2H-WSSe, two-dimensional (2D) nanosheet, number of layers: 4 by PBE+D3(BJ) → cleavage energy 0.68 J/m2
WVS4 (space group Pmmn, #59), freestanding sheet, 2-layer by rev-vdW-DF2 → cleavage energy 0.43 J/m2
PbTiCl$_{3}$I$_{3}$ (space group #143), two-dimensional (2D) nanosheet, number of layers: 2 by PET-OMat-S+D3(BJ) (machine-learned potential) → cleavage energy 0.19 J/m2
YBi$_{2}$SbS$_{6}$ (space group #8), two-dimensional (2D) nanosheet, 1-layer by vdW-DF-C09 → cleavage energy 0.44 J/m2
ordered In$_{0.5}$Ga$_{0.5}$Se (space group #8), two-dimensional (2D) nanosheet, number of layers: 3 by PBE+D3(BJ) → cleavage energy 0.30 J/m2
3R graphite (C), two-dimensional (2D) nanosheet, number of layers: 2 by rVV10 → cleavage energy 0.48 J/m2
2H-SnS2 (space group P-3m1), sheet, 2 layers by rev-vdW-DF2 → cleavage energy 0.29 J/m2
Al2SeS (space group R3m), sheet, 1 layer by LDA → cleavage energy 0.15 J/m2
CdCl2 (space group R-3m), sheet, 3 layers by LDA → cleavage energy 0.11 J/m2
Bi$_{2}$SeTe$_{2}$ (space group #160), two-dimensional (2D) nanosheet, number of layers: 2 by optB88-vdW → cleavage energy 0.41 J/m2
Sn$_{2}$BiSb$_{3}$Te$_{8}$ (space group #6), two-dimensional (2D) nanosheet, number of layers: 2 by LDA → cleavage energy 0.26 J/m2
CuFeCl$_{4}$ (space group #12), two-dimensional (2D) nanosheet, number of layers: 2 by rev-vdW-DF2 → cleavage energy 0.23 J/m2
BN (space group #187), two-dimensional (2D) nanosheet, number of layers: 4 by rev-vdW-DF2 → cleavage energy 0.39 J/m2
HfNI (space group #166), two-dimensional (2D) nanosheet, number of layers: 3 by PBE+D3(BJ) → cleavage energy 0.37 J/m2
Ge$_{2}$CO$_{2}$ (space group #119), two-dimensional (2D) nanosheet, 1-layer by MACE-MPA-0+D3(BJ) (machine-learned potential) → cleavage energy 0.77 J/m2
MgZnAsCl (space group #156), two-dimensional (2D) nanosheet, number of layers: 3 by PBE+D3(BJ) → cleavage energy 0.39 J/m2